First-principles data

α-cristobalite SiO2(101) with a surface Si–CH3 density of 4.9 nm⁻², surface Si atom (bonded to 3 O, and to O of the adsorbate; 2.1 Å below the adsorbate-free surface's top heavy atom) beside reacted acetylacetone (enol) (turned into C6H11O2 (with CH3 from the slab, on Si)), surface coverage 0.61 nm⁻² by HSE06 ΔSCF on r2SCAN+rVV10 geometries (remark: its lab check passed, but had no case like this; other products may be lower) -> Si 2p3/2 BE (vs. E_vac of the adsorbate-free surface, one-point calibration to experiment) 107.58 eV, Si 2p3/2 relative binding energy (substrate line set to zero) 0.12 eV
bare Si(100), with buckled dimers (p(2×2)), surface Si atom (bonded to 3 Si, and to N of the adsorbate; 0.4 Å below the adsorbate-free surface's top heavy atom) beside reacted SiH(NMe2)3 (split into C4H13N2Si (on Si) and C2H6N (on Si)), coverage 0.85 per nm² by HSE06 ΔSCF on r2SCAN+rVV10 geometries (remark: its lab check passed, but had no case like this; other products may be lower) -> Si 2p3/2 BE (vs. E_vac of the adsorbate-free surface, one-point calibration to experiment) 105.10 eV, Si 2p3/2 relative binding energy (substrate line set to zero) 0.80 eV
Ru(0001) slab with an ordered (2×2) overlayer of O adatoms in threefold hcp positions (¼ monolayer), Si atom (bonded to 3 H and N; Si-N 1.78 Å) of intact adsorbed trisilylamine, surface coverage 0.99 nm⁻² by RPBE ΔSCF on r2SCAN+rVV10 geometries (remark: its lab check passed, but had no case like this; at best metastable, as a reacted form is lower) -> silicon 2p3/2 electron binding energy below the Fermi level after calibration against a single experimental peak 101.08 eV
Si0.5Ge0.5(100)-(2×1), with one H on each dimer atom, surface Si atom (bonded to 3 Ge, and to Si of the adsorbate; 0.1 Å above the adsorbate-free surface's top heavy atom) beside the adsorbed product of the step Si-H* + SiMe3(NMe2) → Si-SiMe3* + HNMe2, coverage 0.82 per nm² by PBEsol ΔSCF on r2SCAN+rVV10 geometries (remark: its lab check passed, but had no case like this; one random arrangement of the alloy; the product may have lower forms) -> Si 2p3/2 BE (vs. E_vac of the adsorbate-free surface, one-point calibration to experiment) 103.96 eV, Si 2p3/2 relative binding energy (substrate line set to zero) -0.12 eV
(110) surface of molybdenum with a 2×1 superstructure of oxygen in threefold hollows at half-monolayer coverage, Si atom (in C3H9Si; bonded to 3 C, and to O of the surface) of reacted SiHMe3 (split into C3H9Si (on O) and H (on Mo)), surface coverage 0.89 nm⁻² by r2SCAN ΔSCF on r2SCAN+rVV10 geometries (remark: its lab check passed, but had no case like this; other products may be lower) -> silicon 2p3/2 electron binding energy below the Fermi level after calibration against a single experimental peak 100.92 eV
beta-Si3N4 (0001) (clean surface), surface Si atom (bonded to 3 N, and to F of the adsorbate; 0.2 Å below the adsorbate-free surface's top heavy atom) beside reacted HF (split into F (on Si) and H (on N)), surface coverage 0.67 nm⁻² by HSE06 ΔSCF on r2SCAN+rVV10 geometries (remark: its lab check passed, but had no case like this; the surface is metastable, as it has a lower form; other products may be lower) -> Si 2p3/2 BE (vs. E_vac of the adsorbate-free surface, one-point calibration to experiment) 107.84 eV, Si 2p3/2 relative binding energy (substrate line set to zero) 1.03 eV
pristine (010) facet of Pnma NiSi (smallest lattice constant b), surface Si atom (bonded to Si and 3 Ni, and to 2 O of the adsorbate; 0.6 Å above the adsorbate-free surface's top heavy atom) beside reacted RuO4 (split into O3Ru (on Ni and Si) and O (on Si)), surface coverage 0.89 nm⁻² by RPBE ΔSCF on r2SCAN+rVV10 geometries (remark: its lab check passed, but had no case like this; the thin slab distorts; the surface is metastable, as it has a lower form; other products may be lower) -> silicon 2p3/2 electron binding energy below the Fermi level after calibration against a single experimental peak 100.78 eV, Si 2p3/2 relative binding energy (substrate line set to zero) 1.10 eV
bare C54-phase TiSi2(001), Si atom (in Cl3Si; bonded to 3 Cl, and to Si of the surface) of reacted SiCl4 (split into Cl3Si (on Si and Ti) and Cl (on Ti)), surface coverage 0.64 nm⁻² by PBEsol ΔSCF on r2SCAN+rVV10 geometries (remark: its lab check passed, but had no case like this; the thin slab distorts; the surface is metastable, as it has a lower form; other products may be lower) -> silicon 2p3/2 electron binding energy below the Fermi level after calibration against a single experimental peak 101.99 eV, Si 2p3/2 relative binding energy (substrate line set to zero) 2.83 eV